{"compound": "trigonal VCrGeC", "space_group": "P-3m1", "method": "r2SCAN", "resistivity–mean free path product along the worst axis [×10⁻¹⁶ Ω m²]": 54.0}
{"compound": "triclinic CuC10N2H8I2Cl2", "space_group": "P-1", "method": "r2SCAN+rVV10", "energy above the convex hull [meV/atom]": 301, "cohesion energy [eV per atom]": 4.66, "crystal density [g/cc]": 2.73, "energy of formation including the spin-orbit interaction [eV per atom]": -0.057}
{"compound": "cubic AgGaCr4S8", "space_group": "F-43m", "method": "r2SCAN", "elastic modulus c11 [GPa]": 131, "elastic modulus c12 [GPa]": 70.4, "elastic modulus c44 [GPa]": 43.0}
{"compound": "HfAu2", "space_group": "I4/mmm", "method": "r2SCAN", "volume per atom [Å^3/atom]": 18}
{"compound": "monoclinic Ca2La3Ni2", "space_group": "C2/m", "method": "r2SCAN", "width of the photon-energy range with hyperbolic dispersion [eV]": 0.00, "mean imaginary dielectric constant ε₂ due to interband transitions at wavelengths of 800 to 2500 nm": 42}
{"compound": "tetragonal CaMgS2", "space_group": "P4/mmm", "method": "r2SCAN shifted to the HSE06 gap", "static index of refraction (electronic only)": 2.23, "ion-clamped dielectric constant": 4.98, "refractive index at 589 nm": 2.33, "Δn(λ → ∞)": 0.002, "double refraction for 589 nm light": 0.005, "νd": 18}
{"compound": "monoclinic CeYC2Br2", "space_group": "Cm", "method": "r2SCAN+rVV10", "calculated bandgap energy [eV]": 0.0}
{"compound": "tetragonal La2Pd4GaSb3", "space_group": "P-4m2", "system": "Sb-121 Mossbauer data", "method": "r2SCAN", "⟨δ⟩ relative to InSb [mm/s]": 1.64}